DFT results

crystal; space group; case; method; remark; result
hcp Co; -; -; vdW-DF; -; softest optical mode frequency at q = 0 (negative if unstable) 115.7 cm-1
TiSiN2O; Cc; +2.4% biaxial strain in the (001) plane, other dimensions held; DFT (PBEsol); -; softest optical mode frequency at q = 0 (negative if unstable) 161.1 cm-1
YHF; F-43m; at 4 GPa; MACE-MPA-0 (machine-learned potential); -; softest optical mode frequency at q = 0 (negative if unstable) 194.9 cm-1
MgB2F8; P-3m1; -; SevenNet-0+D3(BJ) (machine-learned potential); -; softest optical mode frequency at q = 0 (negative if unstable) 11.91 cm-1
Ag3Mg5 intermetallic; Amm2; -; PET-OMat-S (machine-learned potential); -; softest optical mode frequency at q = 0 (negative if unstable) 56.53 cm-1
hexagonal Rb3Sb; P63/mmc; -; revPBE+D3; -; softest optical mode frequency at q = 0 (negative if unstable) 30.71 cm-1
ordered Ge0.75Sn0.25; P-3m1; +1.6% biaxial strain in the (0001) plane; DFT (PBE); -; softest optical mode frequency at q = 0 (negative if unstable) 37.33 cm-1
PbZrO3; P4mm; -0.75% biaxial strain in the (001) plane; PET-MAD-S 1.6 (machine-learned potential); -; softest optical mode frequency at q = 0 (negative if unstable) -55.00 cm-1
yttrium aluminum oxide YAlO3; Imma; -; DFT (r2SCAN); -; softest optical mode frequency at q = 0 (negative if unstable) 103.2 cm-1
P2Pd; I4/mmm; -; PBE+D3(BJ); -; softest optical mode frequency at q = 0 (negative if unstable) -202.2 cm-1
ordered Ba0.75Ca0.25H2; Pm-3m; -; DFT (PBE); doubtful; "softest optical mode frequency at q = 0 (negative if unstable) -130.0 cm-1; mean high-frequency relative permittivity 3.837; isotropically averaged refractive index n(λ → ∞) 1.959"
ordered TiGe0.25Si0.75; R3; -; PET-OMat-S (machine-learned potential); -; softest optical mode frequency at q = 0 (negative if unstable) 78.18 cm-1